GGA-PBEsol gives iridium atoms randomly occupying ruthenium lattice sites in hexagonal Ru (P63/mmc, no. 194) (6.2 per 100 lattice sites) a shortest distance from Ir to the nearest Ir of 2.65 Å, a shortest distance from Ir to the nearest Ru of 2.63 Å and a shortest distance from Ru to the nearest Ru of 2.60 Å.